Computed values

compound & space group & case & functional & remark & result \\
\hline
cubic RuAl (ruthenium aluminide) & Pm-3m & He bound to the Ru vacancy, He surrounded by 8 Al and 6 Ru, including the cost of creating the vacancy, relative to gas-phase He and pure elemental Ru & RPBE on rescaled r²SCAN geometries & not checked against measurements & solution energy (without zero-point energy) 3.20 eV; solution energy (with zero-point energy from r2SCAN) 3.28 eV \\
monoclinic HfO2 & P21/c & Cr on Hf's site, in its lowest form at each charge & HSE06 & the supercell may bias an open shell's anisotropy; not checked against measurements & slope of the formation energy with tensile biaxial strain in the (001) plane (charge 0) 180 meV/%; slope of the formation energy with tensile strain under uniaxial stress along [100] (charge 0) 34 meV/% \\
hexagonal boron nitride & - & hydrogen interstitial adjacent to boron on the nitrogen site, at the measured lattice, charge +1, Cs symmetry, atom: the defect's H, with 2 B as neighbours & r2SCAN & - & bond angle B-H-B 92 degrees \\
vacancy of Pd in free-standing monolayer PdSe2 (pentagonal) & - & - & HSE06 & a hybrid suits the metal reservoir poorly; not checked against measurements & formation energy when neutral (from fcc Pd) 2.98 eV; formation energy when neutral (Se-rich) 1.67 eV; formation energy when neutral (Pd-rich) 2.98 eV \\
β-phase Si3N4 (0001) surface with areal densities of 6.0 NH2/nm² and 6.0 NH/nm² & - & band of the scissor of NH2 bonded to Si (5 modes per cell) at the reacting site before the step N-H* + Hf(NEtMe)4 → N-Hf(NEtMe)3* + HNEtMe, 1.5 nm² surface cell & rev-vdW-DF2 & not checked against measurements & infrared intensity (per cell, field normal to the surface) 140 km/mol \\
scandium replacing aluminum paired with a vacancy of nitrogen at the 180-degree domain wall on (11-20) in wurtzite AlN & - & armchair polarity inversion boundary, defect pair with q = +1 at (0.333, 0.667, 0) and (-0.333, 0.333, 0) in nonpolar parent coordinates, areal pair density 1/(107 Å²) & r²SCAN+rVV10 & - & shortest bond of Sc (at its best place at the wall) 1.99 Å; Bader charge of Sc (at its best place at the wall) 1.80 e; shortest bond of Sc (in its preferred domain) 2.01 Å; Bader charge of Sc (in its preferred domain) 1.79 e \\
SiO2 (amorphous, 4.1 surface OH per nm²) & - & surface O atom (bonded to H and Si, and to Hf of the adsorbate; donating an H bond to O; 0.8 Å below the adsorbate-free surface's top heavy atom) beside the adsorbed product of the step O-H* + HfCl4 → O-HfCl3* + HCl, coverage 0.69 × 10¹⁴ cm⁻² & PBEsol ΔSCF on r²SCAN+rVV10 geometries & its lab check passed, but had no case like this; one small patch, and a learned potential made the glass; the surface is metastable, as it has a lower form; the product may have lower forms & core-level O 1s binding energy (from the vacuum level of the adsorbate-free surface, calibrated to one measured line) 539.46 eV; core-level O 1s binding-energy shift (relative to the substrate's own line) 1.30 eV \\
potassium–tantalum neutral-atom pair in isolation & - & energies in the center-of-mass system, classical scattering by the repulsive branch of the lowest state identified & scalar-relativistic CCSD(T) & not checked against measurements; less sure, as one determinant describes the pair poorly & momentum-transfer cross section (at 100 eV) 4.35 Å²; momentum-transfer cross section (at 300 eV) 2.64 Å²; momentum-transfer cross section (at 1000 eV) 1.42 Å² \\
second intermediate in the aqueous cleavage of the Si-Si bond of Si(SiH3)2(OH)-SiH3 (a cluster model of silicon) by F⁻ & - & no further explicit waters, etchant at 1 mol/L, associative path; at this point: with the bond broken and a new group on the center & ωB97M-V/SMD//B3LYP-D4 & - & intrinsic atomic orbital charge on the central Si 1.10 e; intrinsic atomic orbital charge on the leaving Si -0.24 e; Si-F Wiberg bond order (new bond) 0.58 \\
Hf2Si & I4/mcm & (001) top surface, current along [100], single crystal with fully diffuse surfaces & r²SCAN + a Boltzmann size-effect model & not checked against measurements; its bulk resistivity comes from a calculation that missed its lab check & thin-film resistivity at 295 K (5 nm thick) 58.7 μΩ cm; thin-film resistivity at 295 K (10 nm thick) 47.0 μΩ cm; thin-film resistivity at 295 K (20 nm thick) 40.5 μΩ cm \\
chlorine interstitial (Cl_i) in a-InGaZnO4 quenched at a rate of 3 K/ps & - & at a site where it rests at charge -1 as a chloride ion, with Cl bonded to Ga at 2.47 Å, In at 2.55 Å, Zn at 2.75 Å, Fermi level at the conduction band minimum, against ½Cl2 & HSE06 & a learned potential made the glass; not checked against measurements; one site in one model; includes a lasting rearrangement of the glass & formation energy (charge -1) -0.65 eV \\
cubic OsSi (osmium monosilicide) & Pm-3m & silicon self-interstitial & RPBE & not checked against measurements & effective formation energy (stoichiometric crystal at 300 °C) 6.07 eV \\
hexagonal NbN (niobium nitride) & P-6m2 & substitutional silicon on the niobium site, element-rich limits at μi = μi(pure element) or where a vacancy formation energy reaches zero, other compounds neglected & PBEsol on r²SCAN geometries & not checked against measurements & solution energy (Nb-rich, Si from bulk Si) 3.87 eV; solution energy (N-rich, Si from bulk Si) 1.20 eV \\
Ir self-diffusion along the coincidence interface of Ir(111) with Si-terminated 3C-SiC(111) & - & matched at 4:3 surface cells, rotated by 30°, SiC strained by 1.9% and 1.9% & r2SCAN & this method missed its lab check; an idealized interface & formation energy of the Ir vacancy 1.28 eV; formation energy of the Ir self-interstitial 3.57 eV \\
BH3 adsorbed on Mo(321) & - & - & r²SCAN+rVV10//rev-vdW-DF2 & the same calculation in rev-vdW-DF2 missed its lab check & adsorption energy (negative if bound) -3.12 eV \\
gaseous WCl2(NH2) & - & name: amidodichlorotungsten & ωB97M-V//ωB97X-D3(BJ) & not checked against measurements; a ground state's spin is unsure & adiabatic ionization energy 7.70 eV; adiabatic electron affinity 1.03 eV; anion vertical detachment energy 1.05 eV \\